Ta18N29 (space group Cm), nonmagnetic calculation / r²SCAN / formation energy: -1.24 eV per atom
Ba3NTe (space group Cmcm) / r²SCAN / density: 5.23 g/cm³ / energy above competing phases: 98 meV/atom / cohesive energy: 3.75 eV/atom / states at Fermi level: 0.32 per eV per atom
Li16Zn8Al16Se39 (100) (space group P1) / r2SCAN+rVV10 / surface energy: 0.68 J/m²
In2GaN3 (310) (space group Cmc2_1) / r²SCAN / surface energy: 1.55 J/m²